Computed values

Cu$_{5}$Pd$_{3}$ [Cmmm, #65], +0.8% uniaxial deformation along [001]
functional: HSE06
calculated band gap: 0.0 eV